MgNaAs (1 0 0) (P4/nmm), outermost layer a half-occupied layer of MgNaAs, subsurface MgNaAs / r2SCAN / energy of filled surface states above the top of the valence band 0.54 eV / E$_{CBM}$ − E$_{SS}$ (lowest unoccupied surface state) 0.18 eV / directionally averaged tensile surface stress -0.1 N/m
GeS$_2$O$_6$ (0 1 0) (P2$_1$/c), outermost layer O, subsurface O, S, O and Ge / r2SCAN / energy of filled surface states above the top of the valence band 1.33 eV / directionally averaged tensile surface stress 0.4 N/m
AlCrF6 (R-3), (0001) surface, ending in half a plane of Cr over 3 F / r2SCAN+U / energy of filled surface states above the top of the valence band 0.99 eV / E$_{CBM}$ − E$_{SS}$ (lowest unoccupied surface state) 0.24 eV / directionally averaged tensile surface stress 1.0 N/m
Nb$_2$Bi$_5$O$_{12}$ (1 0 $\bar{1}$) (C2/m), outermost layer O, subsurface O and Bi / r2SCAN / energy of filled surface states above the top of the valence band 0.34 eV / E$_{CBM}$ − E$_{SS}$ (lowest unoccupied surface state) 0.26 eV / directionally averaged tensile surface stress 0.5 N/m
KGaCr2O8 (C2/m), (001) surface, ending in half a plane of K over O / r2SCAN / energy of filled surface states above the top of the valence band 0.15 eV / directionally averaged tensile surface stress -0.2 N/m
Nb$_2$Ca$_2$O$_7$ (1 1 0) (Cmc2$_1$), outermost layer CaO, subsurface O / r2SCAN / energy of filled surface states above the top of the valence band 0.15 eV / directionally averaged tensile surface stress 0.2 N/m
W$_2$VAlO$_8$ (1 1 1) (P2/c), outermost layer 2 O, subsurface 2 O and 2 O / r2SCAN+U / energy of filled surface states above the top of the valence band 0.60 eV / directionally averaged tensile surface stress 1.7 N/m
high-pressure clinoenstatite (MgSiO$_3$), (0 1 0) face, outermost layer MgO$_2$, subsurface MgSi$_2$O$_2$ / r2SCAN / energy of filled surface states above the top of the valence band 0.18 eV / E$_{CBM}$ − E$_{SS}$ (lowest unoccupied surface state) 0.31 eV / directionally averaged tensile surface stress 1.3 N/m
NbGaO$_4$ (1 0 0) (C2/m), outermost layer O, subsurface Nb / r2SCAN / energy of filled surface states above the top of the valence band 0.58 eV / directionally averaged tensile surface stress -0.5 N/m
EuCsBr$_3$ (0 1 0) (Pnma), outermost layer a half-occupied layer of CsBr, subsurface Br / r2SCAN+rVV10 / energy of filled surface states above the top of the valence band 0.13 eV / E$_{CBM}$ − E$_{SS}$ (lowest unoccupied surface state) 0.21 eV / directionally averaged tensile surface stress 0.0 N/m
AgLaO$_2$ (10$\bar{1}$1) (P6$_3$/mmc), outermost layer a half-occupied layer of La, subsurface O / r2SCAN / energy of filled surface states above the top of the valence band 0.24 eV / E$_{CBM}$ − E$_{SS}$ (lowest unoccupied surface state) 0.32 eV / directionally averaged tensile surface stress 0.0 N/m
Bi$_2$SrO$_6$ (10$\bar{1}$0) (P6$_3$/mcm), outermost layer a half-occupied layer of SrO$_2$, subsurface Bi / r2SCAN / energy of filled surface states above the top of the valence band 0.37 eV / directionally averaged tensile surface stress -0.6 N/m
NiKCl$_3$ (10$\bar{1}$0) (P6$_3$cm), outermost layer Cl, subsurface KNiCl / r2SCAN+U / energy of filled surface states above the top of the valence band 0.46 eV / directionally averaged tensile surface stress -0.1 N/m
ZnSO$_4$ (0 1 1) (Pnma), outermost layer a half-occupied layer of ZnO$_2$, subsurface O / r2SCAN / energy of filled surface states above the top of the valence band 0.34 eV / directionally averaged tensile surface stress -0.4 N/m
LuTa3O9 (P21/m), (10-1) surface, ending in Lu over 2 O / r2SCAN / energy of filled surface states above the top of the valence band 0.48 eV / directionally averaged tensile surface stress 1.2 N/m
Ba2TiSe4 (P21/m), (001) surface, ending in Ba over Se / r2SCAN+rVV10 / energy of filled surface states above the top of the valence band 0.13 eV / directionally averaged tensile surface stress 0.3 N/m
Rb$_2$B$_{12}$H$_{12}$ (1 1 0) (Fm$\bar{3}$), outermost layer H (out of B$_2$H$_3$), subsurface 2 H, B, B$_2$H$_2$ (out of B$_2$H$_3$) and B$_2$H / r2SCAN / energy of filled surface states above the top of the valence band 0.35 eV / directionally averaged tensile surface stress 0.0 N/m
IrSb$_2$ (0 1 0) (P2$_1$/c), outermost layer Sb, subsurface Ir / r2SCAN / energy of filled surface states above the top of the valence band 0.23 eV / E$_{CBM}$ − E$_{SS}$ (lowest unoccupied surface state) 0.21 eV / directionally averaged tensile surface stress 0.2 N/m
PtFeSbO$_6$ (10$\bar{1}$2) (P$\bar{3}$1c), outermost layer 2 O, subsurface 2 O and PtSb / r2SCAN+U / energy of filled surface states above the top of the valence band 0.43 eV / E$_{CBM}$ − E$_{SS}$ (lowest unoccupied surface state) 0.45 eV / directionally averaged tensile surface stress 1.5 N/m
heterosite FePO$_4$ (1 0 1), outermost layer 2 O, subsurface O / r2SCAN+U / energy of filled surface states above the top of the valence band 0.47 eV / E$_{CBM}$ − E$_{SS}$ (lowest unoccupied surface state) 0.81 eV / directionally averaged tensile surface stress 0.3 N/m
La$_2$S$_3$O$_{12}$ (1 0 0) (C2/c), outermost layer a half-occupied layer of O, subsurface S / r2SCAN / energy of filled surface states above the top of the valence band 0.57 eV / E$_{CBM}$ − E$_{SS}$ (lowest unoccupied surface state) 0.11 eV / directionally averaged tensile surface stress 2.1 N/m
NbLi$_5$O$_5$ (1 1 0) (C2/m), outermost layer a half-occupied layer of O, subsurface 2 Li / r2SCAN / energy of filled surface states above the top of the valence band 0.16 eV / directionally averaged tensile surface stress 0.4 N/m
CsUO2(SeO3)Cl (P21/c), (011) surface, ending in Cl over O / r2SCAN / energy of filled surface states above the top of the valence band 0.24 eV / directionally averaged tensile surface stress 0.0 N/m
SrBr$_2$ (0 0 1) (Pnma), outermost layer a half-occupied layer of Br, subsurface Sr, a half-occupied layer of Br and 2 Br / r2SCAN+rVV10 / energy of filled surface states above the top of the valence band 0.40 eV / directionally averaged tensile surface stress 0.1 N/m
BaCuPO$_4$F (0 0 1) (P2$_1$2$_1$2$_1$), outermost layer BaO, subsurface O / r2SCAN / energy of filled surface states above the top of the valence band 0.15 eV / E$_{CBM}$ − E$_{SS}$ (lowest unoccupied surface state) 0.42 eV / directionally averaged tensile surface stress 1.0 N/m
MnCa$_5$O$_6$ (2 0 1) (C2/m), outermost layer a half-occupied layer of Mn, subsurface O / r2SCAN+U / energy of filled surface states above the top of the valence band 0.16 eV / E$_{CBM}$ − E$_{SS}$ (lowest unoccupied surface state) 1.48 eV / directionally averaged tensile surface stress 0.4 N/m
monoclinic Al$_2$Y$_4$O$_9$ (1 1 0), outermost layer O (out of 3 O), subsurface Y, 2 O (out of 3 O) and O / r2SCAN / energy of filled surface states above the top of the valence band 0.77 eV / E$_{CBM}$ − E$_{SS}$ (lowest unoccupied surface state) 0.65 eV / directionally averaged tensile surface stress 0.7 N/m
MgGe2O5 (C2/c), (110) surface, ending in O over MgGeO / r2SCAN / energy of filled surface states above the top of the valence band 0.37 eV / E$_{CBM}$ − E$_{SS}$ (lowest unoccupied surface state) 0.31 eV / directionally averaged tensile surface stress 0.6 N/m
Zn$_4$B$_6$O$_{12}$Se (1 0 0) (I$\bar{4}$3m), outermost layer a half-occupied layer of B, subsurface 2 Zn / r2SCAN / energy of filled surface states above the top of the valence band 1.46 eV / E$_{CBM}$ − E$_{SS}$ (lowest unoccupied surface state) 0.12 eV / directionally averaged tensile surface stress -1.4 N/m
ZnMg$_2$O$_3$ (10$\bar{1}$0) (P$\bar{3}$m1), outermost layer O (out of MgO), subsurface Mg (out of MgO) and ZnO / r2SCAN / energy of filled surface states above the top of the valence band 1.65 eV / E$_{CBM}$ − E$_{SS}$ (lowest unoccupied surface state) 0.23 eV / directionally averaged tensile surface stress -1.1 N/m
Ni$_3$Mg$_2$O$_8$ (1 1 0) (C2/m), outermost layer O, subsurface O and Mg / r2SCAN+U / energy of filled surface states above the top of the valence band 0.55 eV / E$_{CBM}$ − E$_{SS}$ (lowest unoccupied surface state) 0.27 eV / directionally averaged tensile surface stress 1.2 N/m
AlSr$_3$O$_4$F (1 0 1) (I4/mcm), outermost layer a half-occupied layer of O$_2$F, subsurface Sr, O, SrAl, O, Sr, O$_2$F and Sr / r2SCAN / energy of filled surface states above the top of the valence band 0.27 eV / E$_{CBM}$ − E$_{SS}$ (lowest unoccupied surface state) 1.35 eV / directionally averaged tensile surface stress 0.8 N/m